First-principles data

a mean-field microkinetic model on rev-vdW-DF2 (worse than guessing on published processes) gives thermal ALD of Rh on Rh(111) from Rh(acac)(CO)2, then N2O (doses: 10 Pa for 2 s then 100 Pa for 10 s, with 5 s purges, acac: acetylacetonate) (remark: this model missed its lab check; the model has no sink for the precursor's carbon, so any that stays limits growth; self-limited growth, with solid C favoured; not yet steady) a net number of Rh atoms deposited per unit area per cycle at 200 °C of 0.93 atoms/nm².